{"formula": "(101) surface of α-cristobalite SiO2 with 4.9 Q³ silanols/nm²", "case": "loss peak (mostly the antisymmetric C-H stretch of CH3 bonded to O) in the infrared difference spectrum (after less before, reacting groups only, field normal to the surface, 20 cm-1 line width) of the step O-Hf(OMe)3* + H2S → O-Hf(OMe)2(SH)* + MeOH (earlier: Hf(OMe)4 monomer binds at O-H and loses OMe as MeOH), in-plane cell area of 1.6 nm²", "xc": "r²SCAN+rVV10", "remark": "such values missed their lab check in r2SCAN+rVV10; the product may have lower forms", "harmonic frequency [1/cm]": 3062}